Computed values

| Formula | Symmetry | Functional | Remark | E_form [eV/atom] |
|---|---|---|---|---|
| tetragonal Cu4GaVO8 | I-4m2 | r2SCAN meta-GGA | doubtful | -1.39 |